compound & symmetry & system & functional & remark & magnetic moment [μB per atom] \\
\hline
MnSbS2Cl(010) slab & No. 62 & 3.8 Å thick & HSE06 & not the ground state & 1.00 \\
scheelite-type praseodymium orthoarsenate & - & - & TASK & - & 0.33 \\
GdZnAsO(100) slab & No. 129 & 7.9 Å thick & HSE06 & - & 1.75 \\
MnIrCl6 & No. 5 & two-dimensional structure, 2L & r2SCAN+rVV10 & - & 0.50 \\
Co4Pt5Zn(110) slab & No. 123 & 3.8 Å thick & r2SCAN+rVV10 & - & 1.06 \\
Ti2MoMn3 & No. 123 & - & PBEsol & - & 0.08 \\
FePd2Cu & - & (100)-oriented slab, ~8 Å slab cut parallel to {110} of the tetragonal parent structure, with Ni occupying the outermost Cu sites & PBEsol & - & 1.05 \\
Rb3NiO2 & - & (100)-oriented slab, ≈9 Å thick, Rb → Cs substitution at the outermost Rb sites & MS-B86bl & - & 0.17 \\
Mn2ZrGe2 & - & (100)-oriented slab, film thickness ~8 Å, plane indexed on the ordered lattice, Ni replacing the outermost Mn atoms & PBEsol & - & 0.44 \\
Na3CrO4(100) slab & No. 121 & 10.0 Å thick & r2SCAN+rVV10 & - & 0.12 \\
sodium nickel dioxide(010) slab & No. 14 & 7.5 Å thick & r2SCAN & - & 0.25 \\
Mn2Co3Ge & No. 65 & - & TASK & - & 1.70 \\
TiCo4Ni4 & No. 139 & - & PBEsol & - & 0.74 \\
Co2PdNi2(10-11) slab & No. 166 & 8.8 Å thick & LDA & - & 1.00 \\
Gd3CuO6 & No. 2 & - & PBEsol & - & 2.10 \\
Cr2Te2BrI & No. 25 & two-dimensional structure, 1L & r2SCAN+rVV10 & - & 1.02 \\